DFT results

Crystal  System  Functional  Remark  Result
amorphous Al₂O₃ surface bearing 7.2 OH groups per nm²  reaction triazole* → triazole at a full inhibitor layer of 1,2,4-triazole (bound by triazole + OH* → C2H2N3* + H2O; 2.7 per nm²), simulation cell cross-section 1.11 nm²  transition-state theory on r2SCAN+rVV10  this method missed its lab check on layers' densities and losses; one patch of a glass that a learned potential made; the slab has a lower form  activation energy from the local Arrhenius slope for gaseous product desorption at 250 °C 1.20 eV; log10 A (s⁻¹) for desorption of the gaseous product at 250 °C 17.8; log10 of the rate coefficient for desorption of the gaseous product in s⁻¹ at 250 °C 6.3
SiOCH, modeled as methylated amorphous SiO₂ with 2.8 Si-CH₃ and 1.4 OH per nm²  reaction [CHO2]* + Ru(EtCp)2 → EtCp* + [CHO2]Ru(EtCp) (Ru(EtCp)2 = bis(ethylcyclopentadienyl)ruthenium) at a full inhibitor layer of HCOOH (bound by HCOOH + OH* → CHO2* + H2O; 1.4 per nm²), at a gas pressure of 10 Pa, in a 1.45 nm² simulation cell  transition-state theory on rev-vdW-DF2//r2SCAN+rVV10  not checked against measurements; one patch of a glass that a learned potential made; the slab may have a lower form; with estimated vibrations  activation energy from the local Arrhenius slope for gaseous product desorption at 250 °C 0.93 eV; log10 of the rate coefficient for desorption of the gaseous product in s⁻¹ at 250 °C 7.9
NH₂/NH-terminated amorphous Si₃N₄ (4.3 NH₂/nm², 4.3 NH/nm²)  reaction N-H* + SiCl4 → N-SiCl3* + HCl, at a gas pressure of 10 Pa, in a 1.16 nm² simulation cell  transition-state theory on rev-vdW-DF2//r2SCAN+rVV10  not checked against measurements; its edge-sharing tetrahedra may be unusually reactive; one patch of a glass that a learned potential made; the adsorbed by-product has given its proton to another atom; the slab has a lower form  activation energy from the local Arrhenius slope for gaseous product desorption at 250 °C 1.10 eV; log10 of the rate coefficient for desorption of the gaseous product in s⁻¹ at 250 °C 5.7
amorphous HfO₂ surface bearing 6.7 OH groups per nm²  reaction [C6H6N]* + Hf(MeCp)2Me2 → Me* + [C6H6N]Hf(MeCp)2Me (Hf(MeCp)2Me2 = dimethylbis(methylcyclopentadienyl)hafnium) at a full inhibitor layer of aniline (bound by aniline + OH* → C6H6N* + H2O; 4.2 per nm²), less one molecule per cell,, at a gas pressure of 10 Pa, in a 1.19 nm² simulation cell  transition-state theory on optB88-vdW//r2SCAN+rVV10  not checked against measurements; one patch of a glass that a learned potential made; with estimated vibrations  activation energy from the local Arrhenius slope for gaseous product desorption at 250 °C 1.44 eV; log10 of the rate coefficient for desorption of the gaseous product in s⁻¹ at 250 °C 6.0
amorphous Ta₂O₅ surface bearing 4.7 OH groups per nm²  reaction O-H* + HfCl4 → O-HfCl3* + HCl at a full inhibitor layer of butanethiol (bound by BuSH + OH* → C4H9S* + H2O; 3.1 per nm²), less one molecule per cell,, at a gas pressure of 10 Pa, in a 1.27 nm² simulation cell  transition-state theory on r2SCAN+rVV10  not checked against measurements; one patch of a glass that a learned potential made; the separated products may be too high; the slab has a lower form; with estimated vibrations  activation energy from the local Arrhenius slope for gaseous product desorption at 250 °C 0.33 eV; log10 A (s⁻¹) for desorption of the gaseous product at 250 °C 15.5; log10 of the rate coefficient for desorption of the gaseous product in s⁻¹ at 250 °C 12.3
bare tungsten(110)  reaction [O]* + Mo(CO)6 → [O]Mo(CO)5* + CO at a full inhibitor layer of CF3COOH (bound by CF3COOH → C2OF3* + O* + ½ H2; 3.4 per nm²), at a gas pressure of 10 Pa, in a 1.48 nm² simulation cell  transition-state theory on optB88-vdW//r2SCAN+rVV10  not checked against measurements; with estimated vibrations  activation energy from the local Arrhenius slope for gaseous product desorption at 250 °C 0.63 eV; log10 of the rate coefficient for desorption of the gaseous product in s⁻¹ at 250 °C 11.9
amorphous TiO₂ surface bearing 4.1 OH groups per nm²  reaction O-H* + Ru(EtCp)2 → O-Ru(EtCp)* + EtCpH (Ru(EtCp)2 = bis(ethylcyclopentadienyl)ruthenium) at a full inhibitor layer of bis(dimethylamino)dimethylsilane (bound by SiMe2(NMe2)2 + H* → SiC4H12N* + C2H7N; 2.0 per nm²), at a gas pressure of 10 Pa, in a 1.46 nm² simulation cell  transition-state theory on rev-vdW-DF2//r2SCAN+rVV10  not checked against measurements; one patch of a glass that a learned potential made; with estimated vibrations  activation energy from the local Arrhenius slope for gaseous product desorption at 250 °C 0.65 eV; log10 of the rate coefficient for desorption of the gaseous product in s⁻¹ at 250 °C 12.0